First-principles data

Task: estimate the r2SCAN result for Li₂MgGa (space group F4̄3m, no. 216).
Answer: energy given off on taking up solid Mg 0.00 eV per Mg atom and mass that the first step takes up as Mg 0.0 %

Task: estimate the r2SCAN+rVV10 with HSE06 band edges result for CaTe(100)/Sb₂Te₃(0001).
Answer: valence offset (film less substrate) 0.157 eV and conduction offset (film less substrate) 1.97 eV